First-principles data

According to HSE06 ΔSCF on r²SCAN+rVV10 geometries, a C atom (in C4H13N2OZr; bonded to 3 H and N; one of 4 alike) of the adsorbed product of the step O-Zr(NMe2)3* + H2O → O-Zr(NMe2)2(OH)* + HNMe2 (earlier: Zr(NMe2)4 binds at O-H and loses NMe2 as HNMe2) on (-111)-oriented monoclinic HfO2 after surface hydroxylation (2.3 × 10¹⁴ terminal and 2.3 × 10¹⁴ bridging OH groups/cm²) (coverage 0.76 × 10¹⁴ cm⁻²) (remark: not checked against measurements; the product may have lower forms) has a core-level C 1s binding-energy shift (relative to C bonded to 3 H and N in gaseous Zr(NMe2)4, a mean over 8 such atoms) of -0.58 eV.

At the r²SCAN ΔSCF on r²SCAN+rVV10 geometries level, a C atom (in C12H14Hf; bonded to H, 2 C and Hf; one of 8 alike) of the adsorbed product of the step O-Hf(MeCp)2(OMe)* + H → O-Hf(MeCp)2* + MeOH (earlier: Hf(MeCp)2Me(OMe) binds at O-H and loses Me as CH4) on OH-terminated α-cristobalite SiO2(101) bearing 4.9 single Si–OH groups per square nanometer (coverage 0.61 × 10¹⁴ cm⁻²) (remark: not checked against measurements; the product may have lower forms) shows a core-level C 1s binding-energy shift (relative to C bonded to H, 2 C and Hf in gaseous Hf(MeCp)2Me(OMe), a mean over 4 such atoms) of -0.13 eV, an initial-state part of the C 1s shift (relative to C bonded to H, 2 C and Hf in gaseous Hf(MeCp)2Me(OMe), a mean over 4 such atoms) of 0.45 eV and a final-state (screening) part of the C 1s shift (relative to C bonded to H, 2 C and Hf in gaseous Hf(MeCp)2Me(OMe), a mean over 4 such atoms) of -0.58 eV.